First-principles data

SevenNet-l3i5 (machine-learned potential) gives a neutral Sc-on-Ir antisite defect (4-fold site) in Sc2Ir5B2Si (P4/mbm) (40 atoms per supercell, pure elements as reference) a formation energy of 0.94 eV.
vdW-DF2 predicts that a substitutional Cu impurity at the Zn site (site 2 of 2) in Zr4NiZn3 (P4/mmm) (1/12 substitution) (remark: doubtful: it includes the strain energy of another functional's geometry) has an energy of substitution of 0.15 eV.
SG4 predicts that the (0001) surface of ordered Ga0.5Al0.5P (R-3m) (slab thickness = 12.9 Å) has a surface energy of 1.56 J/m².
r2SCAN meta-GGA gives W2Ir3Co3 (P-6m2) a density of states within about 0.4 eV of the Fermi energy of 0.538 states/eV per atom, a DOS spin polarization near E_F of -7.49 % and a largest local spin magnetic moment μ_spin of 1.393 μ_B.